Q: What does DFT-HSE06 give for Al3BN4 (space group P-43m)?
A: The calculated band gap is 4.62 eV.

Task: estimate the DFT-HSE06 result for Sc4RuIr3 (space group I4/mmm).
Answer: calculated band gap 0.00 eV

Task: estimate the HISS result for ordered In0.25Ga0.75P0.25Sb0.25As0.5 (space group Pmm2).
Answer: calculated band gap 1.33 eV

Q: What does AM05 give for VTiTaO6 (space group P42nm)?
A: The calculated band gap is 0.00 eV.